DFT results

A thin (010)-oriented layer of AuSn₄ (~12 Å thick, outermost Sn replaced by Sb) was studied in SOGGA (remark: doubtful), where its electronic density of states near the Fermi level (within about 0.2 eV) equals 0.674 states/eV per atom. A thin (100)-oriented layer of SrIn₂Bi (with a thickness of about 10 Å, orientation given in the ordered crystal's own axes) was studied in HISS+SOC (remark: doubtful), where its electronic density of states near the Fermi level (within about 0.2 eV) equals 0.387 states/eV per atom. The (101̄0) surface of hexagonal Zr₃Co₂PdAl₃ [P6̄2m] (slab thickness = 6.0 Å) was studied in vdW-DF-cx, where its electronic density of states near the Fermi level (within about 0.2 eV) equals 1.001 states/eV per atom. A thin (110)-oriented layer of RhNiCuGa (~8 Å thick, outermost Cu replaced by Ag) was studied in GGA-PBEsol (remark: doubtful), where its electronic density of states near the Fermi level (within about 0.2 eV) equals 0.720 states/eV per atom. Within HSE, the (100) surface of AuAg2SiSe4 [I-42m] (5.8 Å film) is found to have an electronic density of states near the Fermi level (within about 0.2 eV) of 0.579 states/eV per atom. The (111) surface of cubic Ti₆Sn₂O [Fm3̄m] (slab thickness = 4.8 Å) was studied in LDA, where its electronic density of states near the Fermi level (within about 0.2 eV) equals 1.408 states/eV per atom. Within HSE, the (11-20) surface of PtNi2Cu3 [P-6m2] (7.7 Å film) is found to have an electronic density of states near the Fermi level (within about 0.2 eV) of 0.218 states/eV per atom, a spin polarization ratio near the Fermi energy of 6.74 % and a maximum site-projected spin moment of 0.950 μ_B. A (11-20) film of BaPdP (about 8 Å thick (on the ordered crystal's own axes), with Sr for the outermost Ba) was studied in r²SCAN, where its electronic density of states near the Fermi level (within about 0.2 eV) equals 0.682 states/eV per atom.